{"compound": "CaPdSn", "space_group": "P-62m", "method": "r2SCAN meta-GGA", "average Bader charge of Ca [e]": 1.38, "average Bader charge of Pd [e]": -1.15, "average Bader charge of Sn [e]": -0.23}
{"compound": "HgAl2Po4", "space_group": "I-4", "method": "HSE06 hybrid DFT", "calculated minimum vertical gap between the valence and conduction bands [eV]": 0.87, "calculated band-gap energy (incl. SOC) [eV]": 0.00}
{"compound": "CrRu5", "space_group": "Amm2", "method": "r2SCAN meta-GGA", "mean atomic volume [A^3/atom]": 13.4}
{"compound": "Rb2B4O5(OH)4·H2O", "space_group": "P-1", "method": "r2SCAN shifted to the HSE06 gap", "refractive index in the long-wavelength limit": 1.51, "electronic contribution to the dielectric constant": 2.28, "RI at 589 nm": 1.52, "long-wavelength Δn": 0.042, "Δn(589 nm)": 0.043, "reciprocal dispersive power": 88}
{"compound": "Sc8As3P3S", "space_group": "R-3m", "method": "r2SCAN meta-GGA", "intraband plasma frequency [eV]": 2.38, "square root of the mean-square Fermi velocity [×10⁵ m/s]": 3.59, "ρλ [×10⁻¹⁶ Ω m²]": 34.1, "minimum plasma frequency [eV]": 2.24, "ωp,max [eV]": 2.45, "ρλ along the most favorable axis [×10⁻¹⁶ Ω m²]": 32.0}
{"compound": "Ag3BrCl2", "space_group": "Cc", "method": "r2SCAN+rVV10", "bromine electric field gradient (Vzz) [×10²¹ V/m²]": 11.7, "Br quadrupolar asymmetry parameter ηQ": 1, "Br NQCC (absolute value) [MHz]": 87.5, "position of the highest-frequency peak in the bromine NQR spectrum [MHz]": 50.5}
{"compound": "Ni3RuGa4", "space_group": "P4/mmm", "method": "r2SCAN meta-GGA", "remark": "metallic, and in good metals electrons carry most of the heat", "B/G ratio": 2.61, "longitudinal sound velocity [km s⁻¹]": 5.49, "transverse sound velocity [km s⁻¹]": 2.77, "Debye-averaged speed of sound [km s⁻¹]": 3.10, "Debye temperature (ΘD) [K]": 399, "amorphous limit of the lattice thermal conductivity [W/(m·K)]": 1.1}
{"compound": "Ac2PuN4", "space_group": "I4/mmm", "method": "r2SCAN meta-GGA", "free-carrier plasma energy without interband screening [eV]": 1.68, "minimum Drude plasma frequency over polarization directions [eV]": 0.61, "lowest plasmon energy ħω_pl [eV]": 11.62, "solar absorptance at zero transmittance [%]": 73, "visible light transmittance of a 10 nm film [%]": 65, "hyperbolic window width [eV]": 0.00}
{"compound": "TaRhIrPt", "space_group": "Pmmm", "method": "r2SCAN meta-GGA", "C44 [GPa]": 193, "C55 [GPa]": 203, "C66 [GPa]": 199}
{"compound": "Gd2YMg3Rh2Pd", "space_group": "Amm2", "method": "r2SCAN meta-GGA", "Gd 5d electron count per atom (filled states)": 2.3, "occupied Gd 5d band centre relative to EF [eV]": -2.21, "Gd 4f electron count per atom (filled states)": 7.1, "occupied Gd 4f band centre relative to EF [eV]": -5.34, "Y 4d electron count per atom (filled states)": 2.1, "occupied Y 4d band centre relative to EF [eV]": -2.15}
{"compound": "Sc2Cu3Al", "space_group": "P63/mmc", "method": "r2SCAN meta-GGA", "λ at the reflectance dip [nm]": 600, "reflectance at the dip minimum [%]": 56}
{"compound": "Sr3TeS2", "space_group": "P-3m1", "method": "r2SCAN+rVV10", "me* in the ab plane [m_e]": 0.40, "electron effective mass along c [m_e]": 0.42}
{"compound": "VNiSb", "space_group": "P4/nmm", "method": "r2SCAN meta-GGA", "worst-axis ρ0λ [×10⁻¹⁶ Ω m²]": 40.0}
{"compound": "Y4Ni2GaGe4", "space_group": "C2/m", "method": "r2SCAN meta-GGA", "Ga NQCC (absolute value) [MHz]": 25.3, "position of the highest-frequency peak in the gallium NQR spectrum [MHz]": 13.1}
{"compound": "double perovskite Ba2YSbO6", "space_group": "Fm-3m", "method": "r2SCAN meta-GGA", "electron effective mass mn* (density of states) [m_e]": 0.43, "conduction band effective density of states Nc at room temperature [cm⁻³]": 7.2e+18, "energy difference between the first and second conduction bands [eV]": 0.48, "hole mass [m_e]": 2.2, "hole DOS effective mass [m_e]": 7.2, "effective density of states for holes at room temperature [cm⁻³]": 4.8e+20}
{"compound": "SrZn2Sb2", "space_group": "Pnma", "method": "r2SCAN+rVV10", "average Bader charge of Sr [e]": 1.45, "average Bader charge of Zn [e]": 0.26, "average Bader charge of Sb [e]": -0.98}
{"compound": "DyIr2Si2", "space_group": "I4/mmm", "method": "r2SCAN meta-GGA", "electronic DOS at the Fermi energy [per eV per atom]": 0.36}
{"compound": "Mn2ZnN", "space_group": "Cmcm", "method": "r2SCAN meta-GGA", "Zn NQCC (absolute value) [MHz]": 14.6, "position of the highest-frequency peak in the zinc NQR spectrum [MHz]": 4.39, "nitrogen electric field gradient (Vzz) [×10²¹ V/m²]": 1.24, "N quadrupolar asymmetry parameter ηQ": 0.10, "N NQCC (absolute value) [MHz]": 0.613, "position of the highest-frequency peak in the nitrogen NQR spectrum [MHz]": 0.475}
{"compound": "Ru3Ga2Ge", "space_group": "Cmmm", "method": "r2SCAN meta-GGA", "enthalpy of formation [eV atom⁻¹]": -0.31}
{"compound": "Sr2ScAlTe5", "space_group": "Cmc21", "method": "r2SCAN+rVV10", "m*h,b [m_e]": 0.83, "hole effective mass along the a axis [m_e]": 0.91, "effective hole mass along the crystallographic c axis [m_e]": 1.0}
{"compound": "Ag6F5", "space_group": "C2/m", "method": "r2SCAN meta-GGA", "Fermi-level DOS projected onto Ag 4d orbitals (per eV per Ag atom)": 0.048, "Fermi-level DOS projected onto F 2p orbitals (per eV per F atom)": 0.085}
{"compound": "ZrTi2Co", "space_group": "Cmcm", "method": "r2SCAN meta-GGA", "shear modulus of elasticity [GPa]": 40.9, "tensile modulus [GPa]": 111, "lateral contraction ratio ν": 0.35, "mass per unit volume [g/cc]": 6.09, "bulk modulus (K) [GPa]": 125, "universal anisotropy index A^U": 1.7}
{"compound": "Cs2CeS2Br2", "space_group": "I4/mmm", "method": "r2SCAN+rVV10", "⟨V_Bader⟩(Cs) [Å³]": 38.4, "⟨V_Bader⟩(Ce) [Å³]": 18.6, "⟨V_Bader⟩(S) [Å³]": 31.9, "⟨V_Bader⟩(Br) [Å³]": 43.8}
{"compound": "Pt3Bi2Se2", "space_group": "I213", "method": "r2SCAN meta-GGA", "small-sphere absorption in water over the 400–700 nm range [μm²/μm³]": 15, "small-sphere absorption in water over the 700–1350 nm range [μm²/μm³]": 5.6}